Simulation summary

## antiperovskite Cu4N in Pm-3m
PBEsol results
bulk modulus: 165 GPa